YScSb₂ (P3̄m1), (112̄0) slab, t_film = 12.6 Å | hybrid DFT (HSE06) (remark: doubtful: it includes the strain energy of another functional's geometry) | surface energy: 1.02 J m⁻²
Ti2TaGe6 (C222) | r2SCAN+rVV10 | DOS near EF (about ±0.4 eV): 0.323 states/eV per atom
Sc₆Sn₂O (Fm3̄m), (111) slab, t_film = 5.1 Å | DFT (r2SCAN) | work function φ: 3.79 eV
Pd₂CuIn (I4/mmm) | DFT (PBEsol) | DOS near EF (about ±0.4 eV): 0.275 states/eV per atom
MgTi₅ (P6̄m2), neutral missing titanium atom (site 3 of 3), titanium-rich, 24 atoms/cell | DFT (r2SCAN) | E_f: 2.02 eV
Zr2Si (I4/mcm), Ti substituting for Zr, 1 in 16 | hybrid DFT (HSE06) | substitutional energy: 0.48 eV
Co₂PtNi₂, (110)-oriented slab, film thickness ~7 Å, plane indexed on the ordered lattice, Al replacing the outermost Pt atoms | DFT (PBEsol) | mean nearest-neighbor separation: 2.371 Å | thickness d from the bottommost to the topmost atom: 5.484 Å | nearest-neighbour separation between a substitutional atom and the host film: 2.500 Å
HfSn₃S₇Se (Cm), neutral selenium antisite on the sulfur site (site 2 of 7), 24-atom host supercell, chemical potentials taken from the elemental phases | rVV10 | E_f: 0.37 eV
Zr2Ge (P-62m), (10-10) surface, 12.8 Å film | SOGGA | work function φ: 3.62 eV
CsZnBr3 (C2/m), (001) surface, 17.4 Å film | GAM | conduction band minimum below the vacuum level: 2.45 eV
NaTi₇Al₄N₄ (Pm), two solute atoms near each other | DFT (r2SCAN) | d_min(Na–Na): 2.990 Å
Ga4Al3P4As3 (R3m) | HISS | calculated maximum gap around the Fermi energy: 2.214 eV | calculated energy separation between the highest filled and lowest empty states: 2.214 eV
1T-tantalum disulphide, yttrium-on-tantalum substitution, 1-in-9 replacement | r2SCAN+rVV10 | DOS near EF (about ±0.4 eV): 0.435 states/eV per atom
Ca₃GeN (Pm3̄m), silicon-on-germanium substitution, 1-in-8 replacement | hybrid DFT (HSE06) | DOS near EF (about ±0.4 eV): 0.550 states/eV per atom
Hf₂TaS₂Se₄ (P3m1) | r2SCAN+D3(BJ) | lattice parameter a: 3.624 Å | lattice constant c: 18.32 Å
Y₆MoO₁₂ (R3̄), hafnium-on-yttrium substitution, 1-in-12 replacement | hybrid DFT (HSE06) | calculated maximum gap around the Fermi energy: 1.904 eV | calculated energy separation between the highest filled and lowest empty states: 1.904 eV | total magnetic moment per cell: 1 μ_B
Hf2ZnC (P63/mmc), (10-10) surface, 8.4 Å film | hybrid DFT (HSE06) | DOS near EF (about ±0.2 eV): 0.515 states/eV per atom
ordered Zr₀.₅Ti₀.₅As (R3m) | PET-OMat-S (machine-learned potential) | C44: 86.26 GPa | isotropic Poisson ratio (VRH): 0.267 | longitudinal sound speed in the polycrystalline material: 5.680 km/s | vt (polycrystal): 3.202 km/s | Debye temperature from elastic constants: 396.6 K
La₂BiS (R3̄m), barium-on-lanthanum substitution, 1-in-14 replacement | MACE-MPA-0 (machine-learned potential) | substitutional energy: 0.56 eV
Sr₂Rh (Fm3̄m), (311) slab, t_film = 10.9 Å | DFT (r2SCAN) | calculated band-gap energy: 0.00 eV
IrPtSn₄ (P4/mmm), (101) slab, t_film = 14.8 Å | r2SCAN+rVV10 | work function φ: 4.43 eV
HfTeSe₄ (C2/m), neutral missing selenium atom (next to 2 Hf and 1 Te), 36-atom host supercell, chemical potentials taken from the elemental phases | HSE06+D3(BJ) (remark: doubtful: it includes the strain energy of another functional's geometry) | E_f: 2.05 eV
Sc₃CP (Cmcm) | DFT (PBEsol) | DOS near EF (about ±0.2 eV): 0.836 states/eV per atom | G_VRH: 71.34 GPa | modulus of elasticity (Hill average): 177.6 GPa | isotropic Poisson ratio (VRH): 0.245 | longitudinal sound speed in the polycrystalline material: 7.587 km/s | vt (polycrystal): 4.411 km/s
SnPtO₄, nanosheet | hybrid DFT (HSE06) | lattice parameter a: 3.142 Å | lattice constant b: 5.428 Å | thickness d from the bottommost to the topmost atom: 1.935 Å
TiRh3 (Pm-3m), Au substituting for Rh, 1 in 24 | hybrid DFT (HSE06) | substitutional energy: 0.40 eV
Y₂CuZnAs₂O₂ (P4̄m2), aluminum-on-zinc substitution, 1-in-4 replacement | DFT (PBEsol) | DOS near EF (about ±0.4 eV): 0.185 states/eV per atom
tetragonal YC2 (I4/mmm), Cl substituting for C, 1 in 16 | DFT (r2SCAN) | substitutional energy: 1.41 eV
ordered In₀.₅Al₀.₅P₀.₅Sb₀.₅ (Cc) | DFT (PBEsol) (remark: without LO-TO splitting) | maximum zone-center phonon frequency (no LO-TO splitting): 421 cm⁻¹
ScRhAs (P6̄2m), (101̄0) slab, t_film = 22.7 Å | hybrid DFT (HSE06) | calculated band-gap energy: 0.00 eV
Y₅Ir₃ (Cc) | hybrid DFT (HSE06) | DOS near EF (about ±0.4 eV): 0.555 states/eV per atom
BaSrCrO4 (P21/m), (110) surface, 8.0 Å film | DFT (r2SCAN) | ionization potential (IP): 2.64 eV
Zr₄AuSnC₂ (P6̄m2) | HISS | DOS near EF (about ±0.4 eV): 0.437 states/eV per atom